Q: What does r²SCAN+rVV10 give for RuSe2 in Pnnm?
A: The ν (strongest Raman line) is 200 cm⁻¹, the dS/dΩ of the strongest Raman line with ω > 50 cm⁻¹ is 18993.2 10⁻⁹ per cm and steradian, the differential Raman cross-section per unit volume summed over all non-LO lines above 50 cm⁻¹ is 25926.5 10⁻⁹ per cm and steradian, the area of the strongest Raman peak normalized to the total area above 50 cm⁻¹ (LO phonons omitted) is 73 % and the ω$_{max}$(Γ) without LO-TO splitting is 286 cm⁻¹.

Q: What does r²SCAN give for trigonal Cu1 In1 O4 Zn2 in P-3m1?
A: The ν (strongest Raman line) is 57 cm⁻¹, the dS/dΩ of the strongest Raman line with ω > 50 cm⁻¹ is 206.2 10⁻⁹ per cm and steradian, the differential Raman cross-section per unit volume summed over all non-LO lines above 50 cm⁻¹ is 364.6 10⁻⁹ per cm and steradian, the area of the strongest Raman peak normalized to the total area above 50 cm⁻¹ (LO phonons omitted) is 57 % and the ω$_{max}$(Γ) without LO-TO splitting is 659 cm⁻¹.

Task: estimate the r²SCAN+rVV10 result for rhombohedral As2 Cu3 Rb3 in R-3m.
Answer: ν (strongest Raman line) 202 cm⁻¹, dS/dΩ of the strongest Raman line with ω > 50 cm⁻¹ 837.8 10⁻⁹ per cm and steradian, differential Raman cross-section per unit volume summed over all non-LO lines above 50 cm⁻¹ 1079.0 10⁻⁹ per cm and steradian, area of the strongest Raman peak normalized to the total area above 50 cm⁻¹ (LO phonons omitted) 78 % and ω$_{max}$(Γ) without LO-TO splitting 291 cm⁻¹

Task: estimate the r²SCAN result for orthorhombic Cu2 K1 S4 Ta1 in Ama2.
Answer: ν (strongest Raman line) 434 cm⁻¹, dS/dΩ of the strongest Raman line with ω > 50 cm⁻¹ 407.6 10⁻⁹ per cm and steradian, differential Raman cross-section per unit volume summed over all non-LO lines above 50 cm⁻¹ 2346.9 10⁻⁹ per cm and steradian, area of the strongest Raman peak normalized to the total area above 50 cm⁻¹ (LO phonons omitted) 17 % and ω$_{max}$(Γ) without LO-TO splitting 434 cm⁻¹

Q: What does r²SCAN+rVV10 give for SnIBr in Pnma?
A: The ν (strongest Raman line) is 117 cm⁻¹, the dS/dΩ of the strongest Raman line with ω > 50 cm⁻¹ is 2189.0 10⁻⁹ per cm and steradian, the differential Raman cross-section per unit volume summed over all non-LO lines above 50 cm⁻¹ is 8951.9 10⁻⁹ per cm and steradian, the area of the strongest Raman peak normalized to the total area above 50 cm⁻¹ (LO phonons omitted) is 24 % and the ω$_{max}$(Γ) without LO-TO splitting is 165 cm⁻¹.

Task: estimate the r²SCAN result for K2LuInSe4 in R-3m.
Answer: ν (strongest Raman line) 171 cm⁻¹, dS/dΩ of the strongest Raman line with ω > 50 cm⁻¹ 242.2 10⁻⁹ per cm and steradian, differential Raman cross-section per unit volume summed over all non-LO lines above 50 cm⁻¹ 633.1 10⁻⁹ per cm and steradian, area of the strongest Raman peak normalized to the total area above 50 cm⁻¹ (LO phonons omitted) 38 % and ω$_{max}$(Γ) without LO-TO splitting 206 cm⁻¹

Q: What does r²SCAN+rVV10 give for marcasite-type ruthenium diarsenide in Pnnm?
A: The ν (strongest Raman line) is 152 cm⁻¹, the dS/dΩ of the strongest Raman line with ω > 50 cm⁻¹ is 2244.6 10⁻⁹ per cm and steradian, the differential Raman cross-section per unit volume summed over all non-LO lines above 50 cm⁻¹ is 6647.5 10⁻⁹ per cm and steradian, the area of the strongest Raman peak normalized to the total area above 50 cm⁻¹ (LO phonons omitted) is 34 % and the ω$_{max}$(Γ) without LO-TO splitting is 306 cm⁻¹.

Q: What does r²SCAN give for kesterite CZGeS?
A: The ν (strongest Raman line) is 341 cm⁻¹, the dS/dΩ of the strongest Raman line with ω > 50 cm⁻¹ is 15666.4 10⁻⁹ per cm and steradian, the differential Raman cross-section per unit volume summed over all non-LO lines above 50 cm⁻¹ is 37584.7 10⁻⁹ per cm and steradian, the area of the strongest Raman peak normalized to the total area above 50 cm⁻¹ (LO phonons omitted) is 42 % and the ω$_{max}$(Γ) without LO-TO splitting is 367 cm⁻¹.

Q: What does r²SCAN+rVV10 give for orthorhombic Cs2 Pd1 Se1 Te1 in Imm2 (remark: with a line 92% as strong at 165 cm⁻¹)?
A: The ν (strongest Raman line) is 142 cm⁻¹.

Q: What does r²SCAN give for CsK2CuSi4 in Ama2?
A: The ν (strongest Raman line) is 493 cm⁻¹, the dS/dΩ of the strongest Raman line with ω > 50 cm⁻¹ is 2071.5 10⁻⁹ per cm and steradian, the differential Raman cross-section per unit volume summed over all non-LO lines above 50 cm⁻¹ is 7493.1 10⁻⁹ per cm and steradian, the area of the strongest Raman peak normalized to the total area above 50 cm⁻¹ (LO phonons omitted) is 28 % and the ω$_{max}$(Γ) without LO-TO splitting is 493 cm⁻¹.

Q: What does r²SCAN give for triclinic Ba1 Br5 F1 O2 U1 in P1 (remark: with a line 99% as strong at 61 cm⁻¹)?
A: The ν (strongest Raman line) is 53 cm⁻¹.

Q: What does r²SCAN+U give for RaBaNi2O6 in P-6m2 (remark: with a line 98% as strong at 636 cm⁻¹)?
A: The ν (strongest Raman line) is 438 cm⁻¹.

Task: estimate the r²SCAN result for Rb2LiAsO4 in Cmc21.
Answer: ν (strongest Raman line) 795 cm⁻¹, dS/dΩ of the strongest Raman line with ω > 50 cm⁻¹ 26.1 10⁻⁹ per cm and steradian, differential Raman cross-section per unit volume summed over all non-LO lines above 50 cm⁻¹ 156.0 10⁻⁹ per cm and steradian, area of the strongest Raman peak normalized to the total area above 50 cm⁻¹ (LO phonons omitted) 17 % and ω$_{max}$(Γ) without LO-TO splitting 862 cm⁻¹

Q: What does r²SCAN give for monoclinic Ge1 Mg1 Na2 O4 in Pc?
A: The ν (strongest Raman line) is 772 cm⁻¹, the dS/dΩ of the strongest Raman line with ω > 50 cm⁻¹ is 39.2 10⁻⁹ per cm and steradian, the differential Raman cross-section per unit volume summed over all non-LO lines above 50 cm⁻¹ is 100.5 10⁻⁹ per cm and steradian, the area of the strongest Raman peak normalized to the total area above 50 cm⁻¹ (LO phonons omitted) is 39 % and the ω$_{max}$(Γ) without LO-TO splitting is 788 cm⁻¹.

Q: What does r²SCAN+rVV10 give for PbCl2-type thorium disulphide in Pnma?
A: The ν (strongest Raman line) is 215 cm⁻¹, the dS/dΩ of the strongest Raman line with ω > 50 cm⁻¹ is 261.2 10⁻⁹ per cm and steradian, the differential Raman cross-section per unit volume summed over all non-LO lines above 50 cm⁻¹ is 1168.9 10⁻⁹ per cm and steradian, the area of the strongest Raman peak normalized to the total area above 50 cm⁻¹ (LO phonons omitted) is 22 % and the ω$_{max}$(Γ) without LO-TO splitting is 338 cm⁻¹.

Q: What does r²SCAN+rVV10 give for tetragonal Cl1 Co1 F3 K1 in P4bm?
A: The ν (strongest Raman line) is 385 cm⁻¹, the dS/dΩ of the strongest Raman line with ω > 50 cm⁻¹ is 617.6 10⁻⁹ per cm and steradian, the differential Raman cross-section per unit volume summed over all non-LO lines above 50 cm⁻¹ is 2258.0 10⁻⁹ per cm and steradian, the area of the strongest Raman peak normalized to the total area above 50 cm⁻¹ (LO phonons omitted) is 27 % and the ω$_{max}$(Γ) without LO-TO splitting is 586 cm⁻¹.